Ga₃AsBi₂ (Cmc2₁, orthorhombic) by DFT-r2SCAN (remark: without LO-TO splitting) => highest phonon wavenumber at q = 0 (without LO–TO splitting) 243 cm^-1
epsilon-Ti2N (P42/mnm), -3% biaxial strain in the (110) plane by DFT-HSE06 (remark: without LO-TO splitting) => highest phonon wavenumber at q = 0 (without LO–TO splitting) 747 cm^-1
chalcopyrite CuInTe₂, uniaxial [100] strain of -3% by WC (remark: without LO-TO splitting) => highest phonon wavenumber at q = 0 (without LO–TO splitting) 182 cm^-1
B2BrI5 (Pm) by r2SCAN+D3(BJ) (remark: without LO-TO splitting) => highest phonon wavenumber at q = 0 (without LO–TO splitting) 750 cm^-1
Cu₂InGaSe₂Te₂ (C2, monoclinic), -1.5% biaxial strain parallel to (001) by DFT-PBEsol (remark: without LO-TO splitting) => highest phonon wavenumber at q = 0 (without LO–TO splitting) 222 cm^-1
Ga₅NAs₄ (R3m, rhombohedral) by DFT-PBEsol (remark: without LO-TO splitting) => highest phonon wavenumber at q = 0 (without LO–TO splitting) 570 cm^-1
Pd₃AgCu₂ (P4/mmm, tetragonal) by DFT-PBEsol (remark: without LO-TO splitting) => highest phonon wavenumber at q = 0 (without LO–TO splitting) 225 cm^-1
CsNaIn₂Br₄ (P2/m, monoclinic) by DFT-HSE06 (remark: without LO-TO splitting) => highest phonon wavenumber at q = 0 (without LO–TO splitting) 125 cm^-1
CdThF₆ (Fm3̄m, cubic), lattice fixed to that of CaThF₆ by PET-MAD-S 1.6 (machine-learned potential) (remark: without LO-TO splitting) => highest phonon wavenumber at q = 0 (without LO–TO splitting) 597 cm^-1
L12 VRh₃, uniaxial [001] strain of +1.2% by DFT-r2SCAN (remark: without LO-TO splitting) => highest phonon wavenumber at q = 0 (without LO–TO splitting) 231 cm^-1
In₂AlAsSb₂ (P3m1, trigonal), -1% biaxial strain parallel to (0001) by DFT-PBEsol (remark: without LO-TO splitting) => highest phonon wavenumber at q = 0 (without LO–TO splitting) 336 cm^-1
ZnCd3SeTe3 (R3m) by SevenNet-0 (machine-learned potential) (remark: without LO-TO splitting) => highest phonon wavenumber at q = 0 (without LO–TO splitting) 173 cm^-1